First-principles data

rhombohedral NbTaC2 in R-3m
functional: GGA-PBEsol
net spin moment: 0.00 μ_B/atom

hexagonal Hg2La in P6/mmm
functional: r²SCAN+D4
density ρ: 11.44 g cm⁻³
energy above the convex hull of competing phases: -27 meV/atom
electronic DOS g(E_F): 0.67 per eV per atom

tetragonal Sc3C4 in P4/mnc, Br in an interstitial position
functional: r²SCAN
remark: with one C atom pushed out of its site, with the framework broken
Br–host binding energy for a single guest atom: -0.93 eV

spinel Rh2MgO4
functional: derived from a search for surface states (r²SCAN)
surface-to-bulk band gap ratio (semilocal DFT): 50 %

rhombohedral Ni3Co3Fe in R3
functional: r²SCAN
cell volume per atom: 10.8 Å3/atom

Nb6GaSn in Pm-3, (210) surface
functional: r²SCAN
work function φ: 4.23 eV

hexagonal Ga2Au2ZrCa in P-6m2
functional: r²SCAN
heat of formation: -0.75 eV per atom

triclinic TiFe8Mn7La8Ca8O48 in P1
functional: r²SCAN+U
maximum local moment m_max: 3.93 Bohr magnetons
magnetic polarization J: 0.78 T
energy advantage of parallel spin alignment over the best alternative arrangement: 5 meV per magnetic atom

Pb2GeTe3 in P3m1
functional: HSE
calculated band-gap energy: 0.98 eV

C2HN7O6 in P21/c, (13-1) surface
functional: r²SCAN+rVV10
γ_surf: 0.17 J/m^2

cristobalite-like germanium diselenide in I-42d
functional: a fit to the RPA's screening (on r²SCAN's bands)
inverse screening length: 1.18 Å⁻¹

rocksalt-derived NbMg2N3 in C2/m, ion: Cu, by: interstitial, directions: 1
functional: HSE06 (on a learned potential's structures, which DFT didn't relax again where its forces were small, with any size correction from that potential's own relaxations, and in HSE06's lattice)
HSE06-calculated migration energy E_m of Cu_i along the easiest route: 0.705 eV